Compound & Space group & Method & Volume [Å³/atom] \\
\hline
AlI$_3$O$_9$ & P6$_3$ & r2SCAN & 14.2 \\
AlBeIr$_2$ & Fm$\bar{3}$m & r2SCAN & 12.2 \\